Simulation summary

Formula  Symmetry  Case  Functional  Remark  Surface energy γ [J m⁻²]
Se3 Si1 Zn1  R3c, No. 161  (112̄0) facet, 12.9 Å film  PBE  doubtful: the cells may differ in a second way, such as a distortion that only some of them made, so their differences needn't come from the stated change  -0.7
ordered AlP₀.₆As₀.₄  Imm2, No. 44  (100) facet, 5.9 Å film  PET-OMat-S (machine-learned potential)  -  0.8
B19 TiPt  Pmma, No. 51  (100) facet, 6.9 Å film  PET-MAD-S 1.6 (machine-learned potential)  -  1.9
Ge4 Nb1 Ti1  Amm2, No. 38  (010) facet, 5.6 Å film  r2SCAN  doubtful: it includes the strain energy of another functional's geometry  1.6
PbSb2O6-type strontium metaantimonate  -  (112̄0) facet, 5.4 Å film  PET-OMat-S (machine-learned potential)  -  1.0
Ni1 Pd1 Si2  Pmc2₁, No. 26  (010) facet, 17.5 Å film  LDA  doubtful: it includes the strain energy of another functional's geometry  2.3
C1 Hg1 O1 Sn1  R3m, No. 160  (112̄0) facet, 14.5 Å film  SevenNet-0 (machine-learned potential)  -  0.6
iron palladium  P6̄m2, No. 187  (112̄0) facet, 8.2 Å film  MACE-MPA-0 (machine-learned potential)  -  1.7
rock-salt aluminium nitride  -  (110) facet, 4.3 Å film  BLYP  doubtful: it includes the strain energy of another functional's geometry  2.9
HfTiO4  C2/m  (100) surface, 15.0 Å film  MACE-MPA-0 (machine-learned potential)  -  1.1
C2 Si1 Ti1  P3m1, No. 156  (112̄0) facet, 6.5 Å film  PBE  -  1.9
vanadium(IV) oxide(R)  -  (001) facet, 7.0 Å film  PET-OMat-S (machine-learned potential)  -  1.5